La3AgSn3 (C2/m), Sn-119 Mossbauer data; r²SCAN; mean isomer shift δ with respect to CaSnO3 or SnO2: 1.91 mm/s
Ba2AlSn2F11 (P32), Sn-119 Mossbauer data; r²SCAN; mean isomer shift δ with respect to CaSnO3 or SnO2: 3.53 mm/s
Au3Sn5Sb (P2/m), 119Sn Mössbauer spectrum; r²SCAN; mean isomer shift δ with respect to CaSnO3 or SnO2: 2.32 mm/s
La2Pt4AlSn3 (P-4m2), Sn-119 Mossbauer data; r²SCAN; mean isomer shift δ with respect to CaSnO3 or SnO2: 1.54 mm/s
La2PdSn3 (Pmm2), Sn-119 Mossbauer data; r²SCAN; mean isomer shift δ with respect to CaSnO3 or SnO2: 1.87 mm/s
Ba2Ir2InSn3 (Cm), Sn-119 Mossbauer data; r²SCAN; mean isomer shift δ with respect to CaSnO3 or SnO2: 1.86 mm/s
LaPd3Sn2 (C2/m), Sn-119 Mossbauer data; r²SCAN; mean isomer shift δ with respect to CaSnO3 or SnO2: 1.75 mm/s
YScAg2Sn2 (P3m1), Sn-119 Mossbauer data; r²SCAN; mean isomer shift δ with respect to CaSnO3 or SnO2: 1.68 mm/s